{"formula": "Al(CH3CH(CH2)CH3)3 adsorbed on Al-terminated θ-CuAl2(001) precovered with 1.1 iPr-amd per nm²", "case": "1.83 nm² cell, iPr-amd: N,N'-diisopropylacetamidinate", "xc": "RPBE//rev-vdW-DF2", "remark": "the same calculation in rev-vdW-DF2 missed its lab check on clean surfaces; an adsorbed state may be short-lived", "adsorption energy ΔE_ads (exothermic negative) [eV]": 1.53}
{"formula": "AlI3 adsorbate on the Al termination of Al3Ta(110) with an existing N(CH3)2 adlayer (3.6 N(CH3)2 nm⁻²)", "case": "1.4 nm² cell", "xc": "RPBE//rev-vdW-DF2", "remark": "the same calculation in rev-vdW-DF2 missed its lab check on clean surfaces; the layer rearranges into a higher form than its reference, and a lower one may exist; it may split as it lands", "adsorption energy ΔE_ads (exothermic negative) [eV]": 0.78, "adsorption energy penalty vs. the clean surface (positive = weaker binding) [eV]": 2.35}
{"formula": "(CH3)2NNH2 adsorbed on Mo(110) precovered with 3.6 PF3 per nm²", "case": "1.12 nm² cell", "xc": "r²SCAN+rVV10//rev-vdW-DF2", "remark": "the same calculation in rev-vdW-DF2 missed its lab check on clean surfaces", "adsorption energy ΔE_ads (exothermic negative) [eV]": -2.40, "adsorption energy penalty vs. the clean surface (positive = weaker binding) [eV]": -0.43}
{"formula": "N2 adsorbed on Si/Ti-terminated Ti5Si3(0001)", "xc": "rev-vdW-DF2", "remark": "this method missed its lab check; the program warned about an electronic state", "adsorption energy ΔE_ads (exothermic negative) [eV]": -2.48, "formation energy referenced to gas-phase NH3 and H2 [eV]": -0.80}
{"formula": "H2O2 on GaN(0001) terminated by a 3:1 mix of OH and H2O on the top Ga atoms", "case": "coverage 0.95 per nm², intact", "xc": "RPBE-D3//r²SCAN+rVV10", "remark": "not checked against measurements; the slab has an unscreened polarization field; the surface is metastable, as it has a lower form; at best metastable, as a reacted form is lower in r2SCAN+rVV10", "adsorbate binding energy Eb (more negative = stronger binding) [eV]": -0.69}
{"formula": "pyridine adsorbed on α-quartz SiO2(0001) with 9.7 F per nm²", "case": "coverage 0.70 per nm², intact", "xc": "RPBE-D3//r²SCAN+rVV10", "remark": "not checked against measurements", "adsorbate binding energy Eb (more negative = stronger binding) [eV]": -0.49}
{"formula": "atomic N on fluorinated rutile-type GeO2(110) bearing 5.6 atop and 5.6 bridge-bonded F per nm²", "case": "coverage 0.93 per nm²", "xc": "r²SCAN+rVV10", "remark": "not checked against measurements; depends on the slab's thickness; at best metastable, as a reacted form is lower in r2SCAN+rVV10", "adsorbate binding energy Eb (more negative = stronger binding) [eV]": -0.09, "adsorption energy with respect to 1/2 N2(g) [eV]": 4.71}
{"formula": "SiH3(NiPr2) on hydroxylated wurtzite ZnO(0001) (5.6 bridging OH/nm²)", "case": "coverage 0.92 per nm², intact", "xc": "rev-vdW-DF2//r²SCAN+rVV10", "remark": "not checked against measurements; the slab has an unscreened polarization field; at best metastable, as a reacted form is lower in r2SCAN+rVV10; a bond of the surface opens", "adsorbate binding energy Eb (more negative = stronger binding) [eV]": -1.30}
{"formula": "1,3-cyclohexadiene on C2H5-precovered Ru(0001), 4.9 C2H5 per nm²", "case": "1.02 nm² cell, chd: 1,3-cyclohexadiene", "xc": "r²SCAN+rVV10//rev-vdW-DF2", "remark": "the same calculation in rev-vdW-DF2 missed its lab check on clean surfaces; the layer has a lower arrangement that the search missed; the search may have missed a lower arrangement of the layer", "adsorption energy ΔE_ads (exothermic negative) [eV]": -1.07, "adsorption energy penalty vs. the clean surface (positive = weaker binding) [eV]": 1.82}
{"formula": "C2H2 adsorbed on Al/Cu-terminated η2-CuAl(001) (axes b < c < a)", "xc": "RPBE//rev-vdW-DF2", "remark": "the same calculation in rev-vdW-DF2 missed its lab check", "adsorption energy ΔE_ads (exothermic negative) [eV]": -1.59, "formation energy referenced to gas-phase CH4 and H2 [eV]": 2.95}
{"formula": "CO adsorption complex on clean Ni(100)", "case": "coverage 1.04 per nm², intact", "xc": "vdW-DF2", "remark": "the same calculation in r2SCAN+rVV10 missed its lab check", "adsorbate binding energy Eb (more negative = stronger binding) [eV]": -1.16}
{"formula": "SiH3N(CH3)2 adsorbed on (100)-oriented, Co/Si-terminated CoSi after prior adsorption of 4.3 PF3 per nm²", "case": "1.17 nm² cell", "xc": "r²SCAN+rVV10//rev-vdW-DF2", "remark": "the same calculation in rev-vdW-DF2 missed its lab check on clean surfaces; an adsorbed state may be short-lived; the slab's lower magnetic state isn't used", "adsorption energy ΔE_ads (exothermic negative) [eV]": -1.40}
{"formula": "HBr on the fluorinated (111) surface of bixbyite Y2O3 carrying 9.3 F atoms per nm²", "case": "coverage 0.52 per nm², intact", "xc": "rev-vdW-DF2//r²SCAN+rVV10", "remark": "not checked against measurements; partly dissociated, with a bond stretched by over 18%; one of several forms of this termination; at best metastable, as a reacted form is lower in r2SCAN+rVV10; a bond of the surface opens", "adsorbate binding energy Eb (more negative = stronger binding) [eV]": -0.39}
{"formula": "hexafluoroacetylacetone (enol) adsorbed on a free monolayer of WS2", "case": "coverage 0.72 per nm², intact", "xc": "rev-vdW-DF2//r²SCAN+rVV10", "remark": "not checked against measurements", "adsorbate binding energy Eb (more negative = stronger binding) [eV]": -0.50}
{"formula": "GaMe3 adsorbed on bare tetragonal SrTiO3(001), SrO-ended", "case": "coverage 0.83 per nm², intact", "xc": "RPBE-D3//r²SCAN+rVV10", "remark": "not checked against measurements; the real surface's reconstruction is left out", "adsorbate binding energy Eb (more negative = stronger binding) [eV]": -2.09}
{"formula": "acetic acid adsorbed on TiN(111), with a full layer of F in the places of the next N", "case": "coverage 1.08 per nm², intact", "xc": "r²SCAN+rVV10", "remark": "not checked against measurements; an idealized termination", "adsorbate binding energy Eb (more negative = stronger binding) [eV]": -0.34}
{"formula": "ZnEt2 adsorbed on bare anatase TiO2(001)", "case": "coverage 0.78 per nm², intact", "xc": "RPBE-D3//r²SCAN+rVV10", "remark": "not checked against measurements; the real surface's reconstruction is left out; the surface is metastable, as it has a lower form; at best metastable, as a reacted form is lower in r2SCAN+rVV10; a bond of the surface opens", "adsorbate binding energy Eb (more negative = stronger binding) [eV]": -1.07}
{"formula": "ScBr3 adsorbed on Al/Sc-terminated Al3Sc(111) precovered with 3.4 CH3CH(CH2)CH3 per nm²", "case": "1.16 nm² cell", "xc": "rev-vdW-DF2", "remark": "this method missed its lab check on clean surfaces; the layer rearranges into a higher form than its reference, and a lower one may exist", "adsorption energy ΔE_ads (exothermic negative) [eV]": -1.41, "adsorption energy penalty vs. the clean surface (positive = weaker binding) [eV]": 1.80}
{"formula": "iPrOH adsorbed on bare β-Si3N4(0001)", "case": "coverage 0.67 per nm², intact", "xc": "rev-vdW-DF2//r²SCAN+rVV10", "remark": "not checked against measurements; the surface is metastable, as it has a lower form; at best metastable, as a reacted form is lower in r2SCAN+rVV10", "adsorbate binding energy Eb (more negative = stronger binding) [eV]": -0.69}
{"formula": "NO adsorbate on chlorinated P2_1/c HfO2(-111), 2.3 terminal and 6.9 bridging Cl nm⁻²", "case": "coverage 0.76 per nm², intact", "xc": "HSE06-D3//r²SCAN+rVV10", "remark": "not checked against measurements", "adsorbate binding energy Eb (more negative = stronger binding) [eV]": -0.17}
{"formula": "Al(CH3)3 adsorbed on Al-terminated RuAl(100) precovered with 3.1 (Cp) per nm²", "case": "1.61 nm² cell", "xc": "RPBE//rev-vdW-DF2", "remark": "the same calculation in rev-vdW-DF2 missed its lab check on clean surfaces", "adsorption energy ΔE_ads (exothermic negative) [eV]": 0.12}
{"formula": "NiCl2 adsorbed on Si-terminated NiSi2(111) with 15.6 × 10¹⁴ atoms/cm² of predeposited Si", "case": "1.15 nm² cell", "xc": "rev-vdW-DF2", "remark": "this method missed its lab check on clean surfaces; an adsorbed state may be short-lived; it may split as it lands", "adsorption energy ΔE_ads (exothermic negative) [eV]": -3.17, "adsorption energy penalty vs. the clean surface (positive = weaker binding) [eV]": 0.01}
{"formula": "adsorbed CO on Rh(111) with preadsorbed O at 11.9 atoms/nm²", "case": "1.01 nm² cell", "xc": "rev-vdW-DF2", "remark": "this method missed its lab check on clean surfaces", "adsorption energy ΔE_ads (exothermic negative) [eV]": -1.47, "adsorption energy penalty vs. the clean surface (positive = weaker binding) [eV]": 0.63}
{"formula": "RuCl4 adsorbed on Ru/Si-terminated CsCl-type RuSi(110) precovered with 7.2 CH3 per nm²", "case": "0.97 nm² cell", "xc": "rev-vdW-DF2", "remark": "this method missed its lab check on clean surfaces; the surface itself rearranges; the layer rearranges into a higher form than its reference, and a lower one may exist", "adsorption energy ΔE_ads (exothermic negative) [eV]": -1.84, "adsorption energy penalty vs. the clean surface (positive = weaker binding) [eV]": 2.51}
{"formula": "CH3C(CH2)CH3 on the mixed hafnium/nitrogen-terminated HfN (100) surface", "xc": "optB88-vdW//rev-vdW-DF2", "remark": "the same calculation in rev-vdW-DF2 missed its lab check", "adsorption energy ΔE_ads (exothermic negative) [eV]": -1.10, "formation energy referenced to gas-phase CH4 and H2 [eV]": 2.16}
{"formula": "Al(CH3CH(CH2)CH3)3 adsorbed on Al/Ni-terminated NiAl(110) precovered with 1.2 acac per nm²", "case": "1.64 nm² cell, acac: acetylacetonate", "xc": "r²SCAN+rVV10//rev-vdW-DF2", "remark": "the same calculation in rev-vdW-DF2 missed its lab check on clean surfaces", "adsorption energy ΔE_ads (exothermic negative) [eV]": -1.49}
{"formula": "CoCp2 adsorbed on hydroxylated β-Ga2O3(010), with 5.8 terminal OH and 5.8 bridging OH per nm²", "case": "coverage 0.73 per nm², intact", "xc": "rev-vdW-DF2//r²SCAN+rVV10", "remark": "not checked against measurements", "adsorbate binding energy Eb (more negative = stronger binding) [eV]": -0.84}
{"formula": "Zr(NEtMe)4 adsorbed on 4H-SiC(0001), with one H on each top Si atom", "case": "coverage 0.64 per nm², intact", "xc": "HSE06-D3//r²SCAN+rVV10", "remark": "not checked against measurements", "adsorbate binding energy Eb (more negative = stronger binding) [eV]": -0.80}
{"formula": "atomic Cl on Si-terminated tetragonal WSi2(112) with 4.8 Cl per nm² preadsorbed", "case": "1.24 nm² cell", "xc": "r²SCAN+rVV10//rev-vdW-DF2", "remark": "the same calculation in rev-vdW-DF2 missed its lab check on clean surfaces; the surface itself rearranges", "adsorption energy ΔE_ads (exothermic negative) [eV]": -3.11, "adsorption energy penalty vs. the clean surface (positive = weaker binding) [eV]": 0.82}
{"formula": "Zr(CH3O)(MeCp)2(CH3) adsorbed on Al-terminated D023-ZrAl3(110)", "xc": "r²SCAN+rVV10//rev-vdW-DF2", "remark": "the same calculation in rev-vdW-DF2 missed its lab check", "adsorption energy ΔE_ads (exothermic negative) [eV]": -1.42, "E_f (vs. Zr(s), CH4(g), H2O(g), H2(g)) [eV]": 11.26}
{"formula": "SiH3CH3 adsorbed on Si-terminated TaSi2(10-12) precovered with 7.9 CH3O per nm²", "case": "1.53 nm² cell", "xc": "r²SCAN+rVV10//rev-vdW-DF2", "remark": "the same calculation in rev-vdW-DF2 missed its lab check on clean surfaces; the surface itself rearranges; the layer rearranges into a lower form than its reference; an adsorbed state may be short-lived; it may split as it lands; the layer has a lower arrangement that the search missed; the search may have missed a lower arrangement of the layer; may include a further rebuilding of the surface", "adsorption energy ΔE_ads (exothermic negative) [eV]": -0.26}
{"formula": "In(CH3)3/ZrN(100) (clean surface)", "case": "coverage 0.73 per nm², intact", "xc": "vdW-DF2", "remark": "the same calculation in r2SCAN+rVV10 missed its lab check; at best metastable, as a reacted form is lower in r2SCAN+rVV10", "adsorbate binding energy Eb (more negative = stronger binding) [eV]": -1.07}